Simulation summary

Y-doped ferroelectric HfO$_{2}$ (Pca21, 12.5% cation substitution, 3.12% of O sites vacant for charge compensation) with dopants filling adjacent (001) cation planes one after another, unstrained Hf$_{28}$Y$_{4}$O$_{62}$ supercell | GGA-PBEsol (remark: not checked against measurements; a more distorted form of the stress-free polar phase is lower) | Hill bulk modulus, B$_{H}$ 209 GPa | polycrystalline shear modulus in the Hill approximation 98 GPa